## GaAl$_{2}$P$_{2}$As (space group P3m1, trigonal), -1% uniaxial strain along [11-20]
PBEsol+D3(BJ) results
E(ε) − E(0): 0.814 meV per atom
σ$_{uniaxial}$ (tensile > 0): -1.230 GPa

## BeZnTe2 (space group R3m), +1.2% biaxial strain in the (0001) plane
PBEsol results
E(ε) − E(0): 2.200 meV per atom
average in-plane stress (tensile positive): 1.347 GPa

## hafnium platinum sulfide (HfPtS$_{4}$) (space group P$\bar{3}$m1, trigonal), -2% biaxial strain in the (0001) plane
SevenNet-0+D3(BJ) (machine-learned potential) results
E(ε) − E(0): 7.376 meV per atom
average in-plane stress (tensile positive): -3.134 GPa

## Cs$_{2}$KMoBrF$_{5}$ (space group I4mm, tetragonal), +3% biaxial strain in the (001) plane
CHGNet 0.3.0+D3(BJ) (machine-learned potential) results
E(ε) − E(0): 5.585 meV per atom
average in-plane stress (tensile positive): 1.227 GPa